Calculated properties

| Formula | Symmetry | Theory | Temperature coefficient of resistivity at 300 K [% per K] | Resistivity ρ at T = 77 K [uOhm cm] | Electrical resistivity ρ at 300 K of a 8 nm wire oriented along the most favourable of the three axes [uOhm cm] | Current-weighted carrier mean free path ℓ (300 K) [nm] | Drude relaxation time at 300 K [fs] | κe (Wiedemann–Franz, 300 K) [W/m-K] |
|---|---|---|---|---|---|---|---|---|
| WNiP | P-62m, no. 189 | PBEsol + spin-orbit coupling | 0.38 | 15 | 130 | 2.5 | 6.5 | 6.7 |
| VNi2Zn | P4/mmm, no. 123 | r2SCAN meta-GGA | 0.38 | 1.4 | 20 | 8.8 | 14 | 57 |